{"formula": "clean rutile GeO2 (110) surface", "case": "ordered monolayer of C6H6O (R-OH → RO* + H*, R = phenyl, H* on a surface anion), surface density 3.74 molecules per nm², 2 in each cell", "xc": "BEEF-vdW on rev-vdW-DF2 geometries", "remark": "this kind of calculation missed its lab check; sensitive to the slab's thickness; such changes were mostly too negative", "coating-induced work function change Δφ from the vacuum level shift under flat-band conditions [eV]": -1.28}